## MgPd4As2 in P1, no. 1
vdW-DF3-opt1 results
remark: doubtful: the average over energy may be far from the value at the Fermi level itself, and can even change the other way
average DOS within approximately ±0.4 eV of the Fermi level: 0.406 states/eV per atom

## Ba2Pd3AgSb4 in P-4m2, no. 115, neutral palladium vacancy (4-fold site), 30-site supercell
DFT-r2SCAN results
average outward displacement of the defect's nearest neighbors: 0.171 Å
maximum atomic displacement in the host lattice: 0.195 Å

## ordered GeSe0.25Te0.75 in P2/c, no. 13, (010) surface plane, 16.5-Å-thick slab
PET-OMat-S (machine-learned potential) results
specific surface energy: 0.1 J/m²

## shandite Co3Sn2Se2 in R-3m, neutral Co vacancy, 28-atom cell
DFT (LDA) results
average DOS within approximately ±0.4 eV of the Fermi level: 0.856 states/eV per atom
maximum site-projected spin moment: 0.002 μB

## ordered In0.25Ga0.75Se in P2/m, no. 10, nanosheet, 1-layer-thick film
HSE06+D3 results
theoretical band gap E_g: 2.6 eV

## ordered Ba0.5Sr1.5SnO4 in Amm2, no. 38
DFT-HSE06 results
average volume per atom: 15 Å³ per atom

## ordered Ti2In0.5Ga0.5 in C2/m, no. 12
SevenNet-0 (machine-learned potential) results
remark: doubtful: it relaxed to a cell whose proportions differ from the given one's by over 8%
polycrystalline shear modulus in the Voigt-Reuss-Hill approximation: 17.84 GPa
E_Hill: 50.60 GPa
ν_H: 0.418
polycrystalline longitudinal sound velocity: 4.623 km s⁻¹
speed of sound (shear waves, polycrystal): 1.736 km s⁻¹
elastic Debye temperature θ_D: 225.6 K

## CoC4N2H8O4 in C2/m, no. 12
rVV10 results
E_form: -0.6 eV atom⁻¹

## Ag7HgAl4 in C2/m, far pair
OFR2 results
remark: doubtful: it includes the strain energy of another functional's geometry
E_int of the pair (< 0 for attraction): 0.057 eV

## EuRu2Si2 in I4/mmm, no. 139
SevenNet-l3i5 (machine-learned potential) results
K_0: 123 GPa

## Ba4Ti3O10 in Fmm2, no. 42
DFT-HSE06 results
theoretical largest spacing between adjacent energy levels near the Fermi level: 3.942 eV
theoretical energy gap between occupied and unoccupied states: 3.942 eV

## Ni2AuCu in P4mm, (110) surface, 5.7 Å film
DFT-HSE06 results
theoretical band gap E_g: 0.0 eV

## ordered BaMg0.5Zn1.5Ga2 in P-4m2, no. 115
DFT-HSE06 results
average DOS within approximately ±0.4 eV of the Fermi level: 0.438 states/eV per atom

## ZrPtSi in P-62m, no. 189, (10-10) surface plane, 20.8-Å-thick slab
DFT-r2SCAN results
E_vac − E_F: 4.5 eV

## MnCo3 in I4/mmm, no. 139, (100) surface plane, 3.5-Å-thick slab
HSEsol results
remark: doubtful: it includes the strain energy of another functional's geometry
specific surface energy: 1.7 J/m²

## WTiSi3C5 in P3m1, no. 156, neutral carbon vacancy (next to 3 Si and 1 W), 40-atom supercell, referenced to the pure elements
DFT-HSE06 results
remark: doubtful: it includes the strain energy of another functional's geometry
E_f: 1.6 eV

## Ba5Bi2P in P-1, no. 2, germanium substitutional on bismuth, sublattice concentration 1/8
DFT-r2SCAN results
average DOS within approximately ±0.4 eV of the Fermi level: 0.531 states/eV per atom

## Zr3Al2 in P42/mnm, (100) surface, 7.6 Å film
DFT-HSE06 results
average DOS within approximately ±0.2 eV of the Fermi level: 0.884 states/eV per atom

## BaSrO2 in P4/mmm
DFT-HSE06 results
polycrystalline shear modulus in the Voigt-Reuss-Hill approximation: 45.76 GPa
E_Hill: 115.8 GPa
C11: 142.6 GPa
C12: 53.42 GPa
C13: 50.77 GPa
C33: 146.7 GPa

## La3FeAl3Si2 in P-62m
PBEsol+SOC results
average DOS within approximately ±0.2 eV of the Fermi level: 0.607 states/eV per atom

## CrGe, (10-10) film, about 12 Å thick, with Sn for the outermost Ge
DFT-PBEsol results
E_vac − E_F: 4.4 eV

## HfPt4S2Se8 in P-3m1, no. 164, neutral sulfur vacancy, 45-site supercell
r2SCAN+D3(BJ) results
theoretical energy gap between occupied and unoccupied states: 0.086 eV

## LaMn4Se8 in R-3m, no. 166, neutral selenium vacancy (site 2 of 2), 26-site supercell
DFT-PBEsol results
remark: doubtful: the cells may differ in a second way, such as a distortion that only some of them made, so their differences needn't come from the stated change
average DOS within approximately ±0.4 eV of the Fermi level: 0.715 states/eV per atom
degree of spin polarisation around E_F: -1.19 %
net spin magnetisation per cell: 23.08 μB
maximum site-projected spin moment: 3.816 μB

## Y2PtAl in P4/mmm, no. 123, (110) surface plane, 10.0-Å-thick slab
SG4 results
E_vac − E_F: 3.4 eV

## RbCo3O6 in C2/m, no. 12
PET-OMat-S (machine-learned potential) results
average volume per atom: 14 Å³ per atom

## HfTa2Nb3N6 in P-6m2, neutral C interstitial, 48-atom cell, from the pure elements
AM05 results
remark: doubtful: it includes the strain energy of another functional's geometry
E_f: 4.9 eV

## Al5P4Sb in Cm, (010) surface, 7.9 Å film
EV93 results
electron affinity: 3.8 eV

## ordered CuCNSe0.5S0.5 in Pm, no. 6
HISS+SOC results
theoretical band gap E_g: 3.7 eV

## Rh2Pt in I4/mmm, no. 139, (110) surface plane, 9.5-Å-thick slab
rev-vdW-DF2 results
theoretical band gap E_g: 0.0 eV

## Y5N in R-3m, (11-20) surface, 6.9 Å film
WC results
E_vac − E_F: 2.1 eV

## Hf2TiSiC4 in P3m1
DFT (LDA) results
theoretical largest spacing between adjacent energy levels near the Fermi level: 0.726 eV
theoretical energy gap between occupied and unoccupied states: 0.726 eV

## β-MoSi2, titanium substitutional on silicon, sublattice concentration 1/18
DFT-HSE06 results
remark: doubtful: the cell isn't fully relaxed
theoretical largest spacing between adjacent energy levels near the Fermi level: 0.271 eV
theoretical energy gap between occupied and unoccupied states: 0.271 eV